First-principles data

Within LDA, GeSi4C (space group Cm) (remark: doubtful: it includes the strain energy of another functional's geometry) is found to have a formation energy of 0.2 eV/atom. Within PBE, In2Al2N3As (space group Pm) (remark: doubtful: it includes the strain energy of another functional's geometry) is found to have a formation energy of -0.4 eV/atom. Sn2Hf2S3Te5 (space group #6) was studied in PBE+D3(BJ), where its formation energy equals -0.6 eV/atom. KRbSeBr3Cl3 (space group #160) was studied in SevenNet-l3i5 (machine-learned potential) (remark: doubtful: it includes the strain energy of another functional's geometry), where its formation energy equals -1.1 eV/atom. Within r2SCAN+rVV10, Hf3S2Se2Te2 (space group #5) (remark: doubtful: it includes the strain energy of another functional's geometry) is found to have a formation energy of -1.5 eV/atom. Within r2SCAN, InAl3O6 (space group R3) is found to have a formation energy of -2.9 eV/atom. A 2D sheet of ordered Hf0.8Zr0.2Se2 (space group #12) (layer count 1) was studied in vdW-DF-C09 (remark: doubtful: it includes the strain energy of another functional's geometry), where its formation energy equals -1.3 eV/atom. Al7BN8 (space group P3m1) was studied in r2SCAN+rVV10 (remark: doubtful: it includes the strain energy of another functional's geometry), where its formation energy equals -1.6 eV/atom. SnTiCd2O6 (space group #146) was studied in LDA, where its formation energy equals -2.1 eV/atom. Within MACE-MPA-0+D3(BJ) (machine-learned potential), Cd4TeSSe2 (space group Cm) is found to have a formation energy of -0.5 eV/atom. HgZnSnSe4 (space group I-4) was studied in PBEsol, where its formation energy equals -0.4 eV/atom. ordered GaAs0.6Sb0.4 (space group #8) was studied in revTPSS (remark: doubtful: it includes the strain energy of another functional's geometry), where its formation energy equals -0.2 eV/atom.